At the ωB97M-V/SMD//B3LYP-D4 with no outer waters level, the aqueous species NiCl3(OH)(H2O)²⁻ (distorted trigonal bipyramidal, triplet) (remark: a species may have a lower form) shows a lowest Wiberg bond order from Ni to Cl of 0.22, a highest Wiberg bond order from Ni to Cl of 0.27, a Wiberg bond order from Ni to hydroxide of 0.30 and a Wiberg bond order from Ni to water of 0.10.